| crystal | space group | system | method | remark | specific surface energy [J/m2] |
|---|---|---|---|---|---|
| Fr₂WOCl₅(100) surface | I4mm | 7.1 Å film | HISS | doubtful: it includes the strain energy of another functional's geometry | 0.08 |
| Co₅Ni₂(001) surface | C2/m | 16.2 Å film | vdW-DF2 | doubtful: it includes the strain energy of another functional's geometry | 1.94 |
| Y₃PdZn₂(110) surface | P4/mmm | 9.9 Å film | DFT-HSE06 | doubtful: it includes the strain energy of another functional's geometry | 1.15 |
| Au₅Cu₂(001) surface | C2/c | 10.8 Å film | DFT-HSE06 | doubtful: it includes the strain energy of another functional's geometry | 1.01 |
| HfTa₅Mo₄(101) surface | P4/mmm | 6.3 Å film | r2SCAN+SOC | doubtful: it includes the strain energy of another functional's geometry | 3.08 |
| O3-NaTiS₂(11-20) surface | R-3m | 13.9 Å film | DFT-r2SCAN | - | 0.59 |
| SrYAuSe₃(010) surface | P2₁/m | 6.1 Å film | DFT-HSE06 | - | 0.74 |
| Co3Ni | Pm-3m | (111) surface, 10.0 Å film | MEAM (force field) | - | 1.79 |
| CaMgF₄(010) surface | C2/c | 10.8 Å film | DFT-PBEsol | - | 0.52 |
| Pd2Au8Ag | C2/m | (110) surface, 7.8 Å film | DFT-PBEsol | - | 1.43 |
| YAu₆Al(010) surface | C2/m | 4.3 Å film | PET-OMAD-S (machine-learned potential) | - | 1.07 |
| K₂NaTiOF₅(100) surface | I4mm | 8.8 Å film | HSE12s | doubtful: it includes the strain energy of another functional's geometry | 0.41 |
| IrCoNi2Al4 | I4mm | (100) surface, 10.0 Å film | vdW-DF-cx | doubtful: it includes the strain energy of another functional's geometry | 2.22 |
| Ti₄C₂SSe(11-20) surface | P-6m2 | 4.8 Å film | DFT (LDA) | doubtful: it includes the strain energy of another functional's geometry | 2.53 |
| CdHg2Zn2S5 | R3m | (11-20) surface, 8.0 Å film | PET-OMat-S (machine-learned potential) | - | 0.20 |
| ZrSnO₄(001) surface | C2/c | 7.6 Å film | DFT-PBEsol | - | 1.13 |
| KNa2 | P63/mmc | (10-10) surface, 19.0 Å film | PET-OMAD-S (machine-learned potential) | - | 0.14 |
| CaPtP(11-20) surface | P-6m2 | 4.0 Å film | DFT-r2SCAN | - | 1.18 |
| K₂NaIrH₆(110) surface | Fm-3m | 11.3 Å film | DFT-r2SCAN | - | 0.50 |
| α-Hf(0001) surface | - | 15.0 Å film | DFT-PBEsol | - | 1.89 |
| Sc₄Rh₂CoPd(10-10) surface | R-3m | 6.5 Å film | DFT-PBEsol | - | 1.86 |
| Mg₂ZnSi(010) surface | Amm2 | 7.8 Å film | PET-OMAD-S (machine-learned potential) | - | 0.88 |
| CsIrS₂(11-20) surface | P6₃/mmc | 7.5 Å film | DFT-PBEsol | - | 0.71 |
| Ca4AuAgN2 | Amm2 | (010) surface, 7.0 Å film | DFT (LDA) | doubtful: it includes the strain energy of another functional's geometry | 1.43 |
| In2AlAs2Sb | I-4m2 | (100) surface, 10.8 Å film | DFT-r2SCAN | - | 0.56 |
| SrMgCu2Ga2 | P-3m1 | (11-20) surface, 4.3 Å film | PET-MAD-S 1.6 (machine-learned potential) | - | 0.98 |
| Hf₂NiSi₂(010) surface | C2/m | 5.8 Å film | DFT-HSE06 | doubtful: it includes the strain energy of another functional's geometry | 2.58 |
| U₂CrN₃(010) surface | Immm | 3.7 Å film | DFT (LDA) | - | 2.61 |
| Ba3Mg2As4 | C2/m | (010) surface, 4.5 Å film | DFT-PBEsol | - | 0.71 |
| Na₄InBr₅(110) surface | I4/m | 13.5 Å film | DFT-HSE06 | - | 0.20 |
| InGa₄P₄Sb(100) surface | Imm2 | 7.9 Å film | DFT-HSE06 | - | 0.62 |
| MgTi₂C(11-20) surface | R-3m | 4.6 Å film | r2SCAN+D3(BJ) | doubtful: it includes the strain energy of another functional's geometry | 2.48 |